Calculated properties

| formula | symmetry | system | functional | remark | result |
|---|---|---|---|---|---|
| ligand redistribution InF₃(g) + GeH₄(g) → InHF₂(g) + GeH₃F(g) | - | - | transition-state theory with Eckart tunneling on CCSD(T)//ωB97X-D3(BJ) | not checked against measurements; its basis overbinds saddles with such heavy atoms, so the barrier is probably too low | base-10 logarithm of the limiting high-pressure rate constant k∞ in cm³ molecule⁻¹ s⁻¹ at 100 °C -15.2; base-10 logarithm of the limiting high-pressure rate constant k∞ in cm³ molecule⁻¹ s⁻¹ at 200 °C -14.7; base-10 logarithm of the limiting high-pressure rate constant k∞ in cm³ molecule⁻¹ s⁻¹ at 300 °C -14.3; base-10 logarithm of the limiting high-pressure rate constant k∞ in cm³ molecule⁻¹ s⁻¹ at 400 °C -14.0 |
| single Ag adatom at a square-microfacet (A-type) step on the Hf(0001) surface | - | - | r2SCAN+rVV10 | this method missed its lab check on barriers; the slab's magnetism may be an artefact | Ea for hopping on the upper terrace 0.131 eV; diffusion barrier for hopping along the lower step edge 0.311 eV; step-descent barrier by hopping, from the upper step edge 0.564 eV; ESB for a descending hop (descent transition state relative to terrace transition state) 0.538 eV; energy barrier for an adatom at the upper step edge to descend by exchange with a step-edge atom 1.127 eV; ESB for descent by exchange (descent transition state relative to terrace transition state) 1.101 eV |
| hydroxylated alpha-phase Al₂O₃ (0001) with 15.3 × 10¹⁴ bridging OH groups per cm² | - | C atom (in C8H17Cu2N2; bonded to 2 N and C) of the adsorbed product of the step O-H* + [Cu(iPr-amd)]2 → O-Cu2(iPr-amd)* + HiPr-amd (iPr-amd = N,N'-diisopropylacetamidinato), θ = 0.73 nm⁻² | HSE06 ΔSCF on r2SCAN+rVV10 geometries | not checked against measurements; the product may have lower forms; less sure, as electrons probably drifted into a level that the hole pulls down | core-level C 1s binding-energy shift (relative to C bonded to 2 N and C in gaseous [Cu(iPr-amd)]2) -0.59 eV |
| a-In-Ga-O (cation ratio In:Ga = 3:1) | - | O atom (bonded to 3 In and 1 Ga at 1.87 to 2.36 Å), pristine structure from quench run 8 | r2SCAN with semicore states | such values missed their lab check; a learned potential made the glass; the sign means little, as η is near 1 | C_Q(¹⁷O) 1.91 MHz |
| clean Mo(110) | - | loss peak (mostly the C-H stretch of CH3 bonded to N; the lower in wavenumber of 2 such) in the infrared difference spectrum (after less before, reacting groups only, field normal to the surface, 20 cm-1 line width) of the step NMe2* → MeN=CH2* + H* (earlier: NMe2 is adsorbed alone), cell covering 1.1 square nanometres | r2SCAN+rVV10 | not checked against measurements; the product may have lower forms | integrated IR intensity of a single line as high as the loss peak, per cell 13 km/mol |
| In-Ga-Zn oxide (amorphous, 1:1:2 metal atomic ratio) | - | Ga atom (with a share of the trapped electrons; neighbours O at 1.89, 1.90 and 1.91 Å; nearest metal In at 2.66 Å; 1.63 Å from the defect) at an O vacancy holding one H (charge -1; as H on metal; the missing O was bonded to 1 In, 1 Ga and 2 Zn; nearest metals In at 1.6 Å, Ga at 1.6 Å, Zn at 2.5 Å, Ga at 2.9 Å and Zn at 2.9 Å) | r²SCAN | not checked against measurements; a learned potential made the glass; metals trap two of the electrons, and in HSE06 such forms are almost never as stable as charge +1; without the cell's charged background, about 0.2 eV higher per unit of positive charge; with the core hole its sign may differ | initial-state Ga 1s binding energy relative to the average for gallium in the defect-free film 0.01 eV; initial-state gallium 1s core-electron binding energy minus that of the same atom without the defect 0.00 eV |
| In-Ga-Zn oxide (amorphous, 1:4:1 metal atomic ratio) | - | In atom (bonded to 5 O; 3.10 Å from the defect) at interstitial H (charge -1; as a hydroxyl; nearest metals Ga at 2.4 Å, Ga at 2.5 Å, Ga at 2.6 Å, Ga at 3.0 Å and In at 3.1 Å) | r²SCAN | not checked against measurements; a learned potential made the glass; metals trap two of the electrons, and in HSE06 such forms are almost never as stable as charge +1; without the cell's charged background, about 0.2 eV higher per unit of positive charge; with the core hole its sign may differ | initial-state In 1s binding energy relative to the average for indium in the defect-free film 0.00 eV; initial-state indium 1s core-electron binding energy minus that of the same atom without the defect 0.13 eV |
| bare monoclinic HfO2(-111) | - | F atom (in F4W; bonded to W, and to Hf of the surface; F-W 2.02 Å, F-surface Hf 2.17 Å) of the adsorbed product of the step WF5* → WF4* + F* (earlier: WF6 dissociates at its bond to F), coverage 0.76 per nm² | HSE06 ΔSCF on r2SCAN+rVV10 geometries | not checked against measurements; the product may have lower forms | F 1s BE shift (reference: F attached to W in WF₆ vapor) -2.59 eV |
| BN | F4̄3m, no. 216 | Be–Be complex (Be(B)–Be(B)), ground-state structure at each charge state q | HSE | the spin is unsure; not checked against measurements | hydrostatic strain-induced shift in formation energy for charge state q = 0 at ΔV/V = -1.5% 202 meV; hydrostatic strain-induced shift in formation energy for charge state q = 0 at ΔV/V = +1.5% -204 meV; strain-induced change in formation energy of the defect in charge state 0, most favourable orientation, (001) biaxial strain of -2% 158 meV; strain-induced change in formation energy of the defect in charge state 0, most favourable orientation, (001) biaxial strain of +2% -587 meV; E_form(ε = -1%) − E_form(ε = 0), uniaxial σ ∥ [110], q = 0, lowest-energy orientation -29 meV; E_form(ε = +1%) − E_form(ε = 0), uniaxial σ ∥ [110], q = 0, lowest-energy orientation -142 meV |
| titanium silicide TiSi₂ | Fddd, no. 70 | freestanding NW (wire axis ∥ [001], D = 1.28 nm), a < b < c setting, 78 atoms per wire unit cell, composition Ti₂₆Si₅₂ | RPBE on rescaled r2SCAN geometries | this method missed its lab check on elements' work functions; partly reconstructed from the ideal cut | Φ 3.74 eV |
| reaction cyclo[C(CH3)(NCH3)N(CH3)SiH]* → SiHN(C(CH3)(NCH3))(CH3)* on Ni/Si-terminated NiSi(010) (axes b < a < c) | - | - | RPBE//rev-vdW-DF2 | - | energy barrier for the surface reaction from the adsorbed initial state 0.11 eV |
| breaking of the silicon–oxygen bond of Si(OH)F₂-OSi(OH)₃, a cluster mimicking SiO₂, by the F⁻ anion with the NH₄⁺ cation in water | - | 1 M pre-complexed etchant, +3 explicit H2O, associative route, alternative to the lowest route found | ωB97M-V/SMD//B3LYP-D4 | this method missed its lab check | ΔG‡(25 °C, largest rise from reactants or any earlier minimum) 67.9 kJ/mol |
| a-InGaZnO₄ terminated by OH at an areal density of 6.9 nm⁻² | - | band of the Ga-O stretch of O bonded to Ga and W (one mode per cell) at the reacting site after the step O-H* + WF6 → O-WF5* + HF, cell covering 1.2 square nanometres | rev-vdW-DF2 | one small patch, and a learned potential made the glass; the product may have lower forms | mean bond distance of the stretching bonds 1.916 angstrom |
| In-Ga-Zn oxide (amorphous, 2:3:1 metal atomic ratio) | - | O atom (bonded to 1 In, 2 Ga and 1 Zn at 1.89 to 2.27 Å), pristine structure from quench run 8 | r2SCAN with semicore states | such values missed their lab check; a learned potential made the glass | C_Q(¹⁷O) 3.66 MHz |
| amorphous In-Ga-Zn oxide (In:Ga:Zn = 1:3:2) | - | O atom (bonded to 2 In and 1 Zn; 3.81 Å from the defect) at interstitial H (charge -1; as a hydroxyl; nearest metals Ga at 2.5 Å, Zn at 2.5 Å, Zn at 2.6 Å, Ga at 2.7 Å and In at 2.9 Å) | r²SCAN | such values missed their lab check; a learned potential made the glass; metals trap two of the electrons, and in HSE06 such forms are almost never as stable as charge +1; includes a lasting rearrangement of the glass | C_Q(¹⁷O) -3.85 MHz; asymmetry parameter η of the electric field gradient tensor 0.60 |
| cubic Y₂O₃ | - | N–Al complex (N(O)–Al(Y)), charge -1, on the Y site with 6 O at 2.25 to 2.33 Å, atom: Y with 5 O at 2.16 to 2.44 Å and 1 N at 2.38 Å, 2.4 Å from the defect | PBEsol ΔSCF on r2SCAN geometries | such values missed their lab check, which had only other elements | Y 3d BE shift referenced to the same crystallographic site in the pristine host -0.71 eV; Y 3d BE shift referenced to the mean over Y sites in the pristine host -0.73 eV |